| compound | method | Ti–I distance in the transition state, breaking bond [Å] | rigid-slab imaginary frequency at the first-order saddle point, given as a positive number [1/cm] | Q_ads^TS (Bader, net) [e] | ΔZPE‡ (forward) [eV] |
|---|---|---|---|---|---|
| TiI* → Ti* + I* on the N,Ti-terminated (100) face of TiN | rev-vdW-DF2 | 4.74 | 9 | 0.21 | 0.00 |